Compound, Symmetry, Theory, Tuned share of exact exchange at short range [%], Spread of the Wannier function that it's tuned on [Å²]
Zn3P2S8, P-4n2, an optimally tuned hybrid (PBE-based), 32.1, 1.96
tetragonal perovskite strontium hafnium oxide, -, an optimally tuned hybrid (PBE-based), 27.2, 1.23
hafnium(IV) selenide (HfSe2), R-3m, an optimally tuned hybrid (PBE-based), 31.2, 2.62
ordered In0.2Al0.8Sb, Imm2, an optimally tuned hybrid (PBE-based), 27.7, 4.29
lanthanum lutetium oxide (LaLuO3), Pnma, an optimally tuned hybrid (PBE-based), 25.5, 1.47
chalcopyrite copper gallium selenide, -, an optimally tuned hybrid (PBE-based), 26.7, 3.65
BeCd3Te4, P-43m, an optimally tuned hybrid (PBE-based), 33.8, 3.52
lead uranate (PbUO4), Pbcm, an optimally tuned hybrid (PBE-based), 19.0, 2.52
Hf3Sr4GeO12, P-1, an optimally tuned hybrid (PBE-based), 25.9, 1.16
Bi2MoO6, Aea2, an optimally tuned hybrid (PBE-based), 19.0, 1.73
Cu2HgSiS4, Pmn21, an optimally tuned hybrid (PBE-based), 26.8, 0.63
Al2MgTe4, I-4, an optimally tuned hybrid (PBE-based), 38.3, 2.93